Calculated properties

| crystal | case | theory | remark | log10 of the uptake selectivity for Cu(111) over SiO2 (ratio of rates) at 150 °C | log10 of the uptake selectivity for Cu(111) over SiO2 (ratio of rates) at 250 °C |
|---|---|---|---|---|---|
| Cu(111) (clean) vs. a-SiO2 (4.1 OH nm⁻²) | initial uptake of HfI4 after the inhibitor (dimethylamino)trimethylsilane (100 Pa; a layer with a one-molecule gap in each cell wherever it stays), 10 Pa precursor partial pressure | transition-state theory on r2SCAN+rVV10 (no better than guessing on published processes) | this method missed its lab check on sticking probabilities; first steps on ideal surfaces, not a film's selectivity; one patch of a glass that a learned potential made; the reference surface relaxed to a lower form; the slab has a lower form; this approach missed its lab check on selectivity; uptake on Cu(111) may be too high; uptake on SiO2 may be too high | 4.3 | 4.5 |